Simulation summary

Compound  Symmetry  System  Method  Remark  Result
C-type yttrium oxide  -  Zr-H pair (Zr_Y–H_i), charge -1, C1 symmetry, local vibrational mode: the highest of 3  RPBE at r2SCAN's lattice  -  harmonic frequency 1156 cm^-1
bare Cu(100)  -  band of the rock of CH3 bonded to N (mixed with the antisymmetric N-C stretch of CH3 bonded to N; the 4th highest in wavenumber of 4 such; one mode per cell) at the reacting site after the step SiMe3(NMe2) → SiMe3* + NMe2*, 1.0 nm² cell  rev-vdW-DF2  such values missed their lab check in r2SCAN+rVV10; the product may have lower forms  harmonic vibrational frequency 1003 cm^-1
(0001)-oriented β-Si3N4 with 6.0 OH and 6.0 NH surface species per nm²  -  band of the antisymmetric Si-N stretch of NH bonded to two Si (mixed with the Si-O stretch of OH bonded to Si; one mode per cell) at the reacting site before the step O-H* + HfCl4 → O-HfCl3* + HCl, 1.5 nm² surface cell  rev-vdW-DF2  such values missed their lab check in r2SCAN+rVV10  harmonic vibrational frequency 917 cm^-1
low-cristobalite SiO2(101) (single-silanol coverage: 4.9 nm⁻²)  -  band of the bend of OH bonded to Si (the highest in wavenumber of 3 such; one mode per cell) at the reacting site before the step Sn-O-H* + HfCl4 → Sn-O-HfCl3* + HCl (earlier: SnCl4 binds at O-H and loses Cl as HCl, then H2O replaces the grafted group's Cl with OH, releasing HCl (three times)), 1.6 nm² surface cell  DFT-PBEsol  such values missed their lab check in r2SCAN+rVV10  harmonic vibrational frequency 1120 cm^-1
amorphous InGaZnO4 surface model (OH coverage = 6.9 nm⁻²)  -  band of the O-H stretch of OH bonded to Ga (one mode per cell) at the reacting site before the step O-HfCl3* + H2O → O-HfCl2(OH)* + HCl (earlier: HfCl4 binds at O-H and loses Cl as HCl), 1.2 nm² surface cell  DFT-PBEsol  such values missed their lab check in r2SCAN+rVV10; one small patch, and a learned potential made the glass; other bonds also changed, which the equation doesn't show  harmonic vibrational frequency 3704 cm^-1
hydroxylated alpha-Al2O3 (0001) carrying 15.3 × 10¹⁴ bridging OH/cm²  -  band of the O-H stretch of weakly hydrogen-bonded OH bonded to two Al (the 3rd highest in wavenumber of 3 such; one mode per cell) at the reacting site after the step Ru(dmbd)(CO)3 → Ru(dmbd)(CO)2* + CO (dmbd = 2,3-dimethylbutadiene), 1.4 nm² surface cell  r2SCAN+rVV10  such values missed their lab check in r2SCAN+rVV10; the product may have lower forms  harmonic vibrational frequency 3714 cm^-1; harmonic frequency of the deuterated isotopologue (D replacing H) 2702 cm^-1
gallium nitride  -  Fe-Si pair (Fe_Ga–Si_Ga), charge 0, C1 symmetry, local vibrational mode: the highest of 8, mainly a stretch of N-Si  DFT-r2SCAN  -  harmonic frequency 836 cm^-1; harmonic frequency with the defect's ²⁸Si replaced by ³⁰Si 829 cm^-1; ν̃_harm (¹⁴N → ¹⁵N at an N 1.74 Å from the defect Si) 817 cm^-1
germanium  -  Al-C pair (Al_Ge–C_Ge), at the measured lattice, charge -1, C3v symmetry, local vibrational mode: the highest of 4, mainly a stretch of Al-C  RPBE  -  harmonic vibrational frequency (64-site supercell, single k-point) 603 cm^-1
2H-tungsten disulfide  -  vacancy-H pair (V_W–H_i), 2H polytype, at the measured lattice, charge -2, Cs symmetry, local vibrational mode: the 3rd highest of 3, a bend or wag of H across its bond to S  RPBE  -  harmonic frequency 653 cm^-1
aluminum nitride  -  Si-vacancy pair (Si_Al–V_N), charge -1, Cs symmetry, local vibrational mode: the 2nd highest of 2, in a phonon gap  PBEsol at r2SCAN's lattice  its lab check passed, but had no case like this  harmonic frequency 590 cm^-1
clean Mo(110)  -  band of the symmetric stretch of H bonded to Mo and Si (mixed with the antisymmetric stretch of H bonded to Mo and Si; 2 modes per cell) at the reacting site before the step SiH2Cl* → SiH2* + Cl* (earlier: SiH2Cl2 dissociates at its bond to Cl), 1.1 nm² surface cell  r2SCAN+rVV10  such values missed their lab check in r2SCAN+rVV10  intensity-weighted average harmonic wavenumber 1539 cm^-1; harmonic frequency of the deuterated isotopologue (D replacing H) 1094 cm^-1
clean Ru(0001)  -  band of the symmetric C-H stretch of CH3 bonded to three Ru (one mode per cell) at the reacting site after the step AlMe2(OiPr) → AlMe(OiPr)* + Me*, 1.0 nm² surface cell  rev-vdW-DF2  such values missed their lab check in r2SCAN+rVV10; the product may have lower forms  harmonic vibrational frequency 2683 cm^-1
otherwise H-terminated Si(001)-2×1  -  band of the Si-H stretch of SiH bonded to three Si (one mode per cell) beside the reacting site before the step H2O(g) → OH* + H* (at the two atoms of one dimer (bare Si and bare Ge)), 2.4 nm² surface cell  rev-vdW-DF2  -  harmonic vibrational frequency 2081 cm^-1
monoclinic zirconia  -  Si-Si pair (Si_Zr–Si_Zr), charge 0, C1 symmetry, local vibrational mode: the highest of 3  HSE06 at r2SCAN's lattice  its lab check passed, but had no case like this  harmonic vibrational frequency (72-site supercell, single k-point) 945 cm^-1
2H-tungsten diselenide  -  Mo-P pair (Mo_W–P_Se), 2H polytype, at the measured lattice, charge 0, Cs symmetry, local vibrational mode: the highest of 3, mainly a stretch of Mo-P  DFT-PBEsol  -  harmonic frequency 359 cm^-1
gallium arsenide  -  Ga-N pair (Ga_As–N_As), charge -1, Cs symmetry, local vibrational mode: the 2nd highest of 3  PBEsol at r2SCAN's lattice  the cell may be too small  harmonic vibrational frequency (64-site supercell, single k-point) 437 cm^-1
hydroxylated (0001) surface of wurtzite ZnO with 5.6 bridging OH groups per nm²  -  band of the Zn-O stretch of OH bonded to Zn (one mode per cell) at the reacting site after the step O-H* + HfCl4 → O-HfCl3* + HCl, 1.1 nm² surface cell  r2SCAN+rVV10  such values missed their lab check in r2SCAN+rVV10; the slab has an unscreened polarization field; the product may have lower forms  harmonic vibrational frequency 482 cm^-1; harmonic frequency of the deuterated isotopologue (D replacing H) 463 cm^-1
hydroxylated m-HfO2(-111) with 2.3 terminal and 2.3 bridging OH groups per nm²  -  band of the bend of OH bonded to two Hf (the 2nd highest in wavenumber of 5 such; one mode per cell) at the reacting site before the step O-H* + RuCp2 → O-Ru(C5H5)* + CpH, 1.3 nm² surface cell  rev-vdW-DF2  such values missed their lab check in r2SCAN+rVV10  harmonic vibrational frequency 955 cm^-1
Ir(111), with a quarter layer of O in fcc hollows (2×2)  -  band of the scissor of CH2 bonded to C and Ir (one mode per cell) at the reacting site after the step Ru(EtCp)2 → C14H17Ru* + H* (Ru(EtCp)2 dissociates at a C-H bond of an ethyl's CH3), 1.0 nm² cell  DFT-PBEsol  such values missed their lab check in r2SCAN+rVV10; the product may have lower forms  harmonic vibrational frequency 1354 cm^-1
quartz-type germanium dioxide  -  Si-Si pair (Si_Ge–Si_Ge), charge 0, C1 symmetry, local vibrational mode: the 14th highest of 16, in a phonon gap  DFT-r2SCAN  its lab check passed, but had no case like this  harmonic frequency 390 cm^-1; harmonic frequency with ³⁰Si replacing ²⁸Si at both Si sites of the defect 388 cm^-1
cubic BAs  F-43m  vacancy of As next to interstitial H, charge +1, C3v symmetry, local vibrational mode: the highest of 3 found about its light atoms, mainly a stretch of B-H  HSE06 at r2SCAN's lattice  -  harmonic vibrational frequency (64-site supercell, single k-point) 2480 cm^-1
MgO(100) (bare)  -  band of the rock of CH3 bonded to Mg and Si (mixed with the rock of CH3 bonded to Si; the higher in wavenumber of 2 such; one mode per cell) at the reacting site after the step SiMe3(NMe2) → SiMe3* + NMe2*, 1.4 nm² surface cell  rev-vdW-DF2  such values missed their lab check in r2SCAN+rVV10; the product may have lower forms  harmonic vibrational frequency 837 cm^-1
c-boron nitride  -  C-H pair (C_N–H_i), charge 0, Cs symmetry, local vibrational mode: the 2nd highest of 2, a bend or wag of H across its bond to C  HSE06 at r2SCAN's lattice  -  harmonic frequency 1794 cm^-1
2H-MoS2  P63/mmc  O on S's site next to Se on S's site, 2H polytype, at the measured lattice, charge 0, C1 symmetry, local vibrational mode: the highest of 4  DFT-r2SCAN  -  harmonic frequency 555 cm^-1; ω_harm (¹⁶O→¹⁸O at defect O) 529 cm^-1